Computed values

With HSE, we obtain for the oxygen interstitial in wurtzite gallium mononitride a nearest-neighbour O–N distance, charge state +1 of 1.34 angstrom, a nearest-neighbour O–N distance, charge state 0 of 1.44 angstrom and a nearest-neighbour O–Ga distance, charge state -2 of 1.87 angstrom.

With DD-RSH-CAM, we obtain for interstitial O in ScAl7N8 [Cm] (an ordered alloy) a nearest-neighbour O–N distance, charge state +2 of 1.23 angstrom, a nearest-neighbour O–N distance, charge state +1 of 1.35 angstrom, a nearest-neighbour O–N distance, charge state 0 of 1.45 angstrom and a nearest-neighbour O–Al distance, charge state -2 of 1.81 angstrom.